amorphous SiO2 with 4.1 OH per nm², band of the Si-O stretch of OH bonded to Si (mixed with the motion of the slab's own bonds; one mode per cell) at the reacting site after the step O-H* + (O)2Hf(C5H5)(NMe2)* → (O)3Hf(C5H5)* + HNMe2 (earlier: HfCp(NMe2)3 binds at O-H and loses NMe2 as HNMe2, then the grafted group loses NMe2 as HNMe2 to another O-H), 1.5 nm² cell; GGA-PBEsol (remark: not checked against measurements; one small patch, and a learned potential made the glass; the product may have lower forms; rough, from few k-points); infrared intensity (per cell, summed over both in-plane directions): 150 km/mol